According to r²SCAN+rVV10, a film of face-centered cubic Ag(111) on cubic CaO(100) has a minimum atom–atom distance between film and substrate of 2.61 Å and a dipole-induced potential shift at the interface of 1.66 eV. At the r²SCAN+rVV10 with HSE06 band edges level, Mo(110) on LaPO4(010) (monazite structure) shows an Ec − EF at the interface of 2.78 eV.